DFT results

compound, symmetry, functional, remark, maximum zone-center phonon frequency (no LO-TO splitting) [cm-1]
Rb2AsCl5, I4mm, r2SCAN+D4, without LO-TO splitting, 385
UNa3O4, I4/mmm, PBEsol, without LO-TO splitting, 618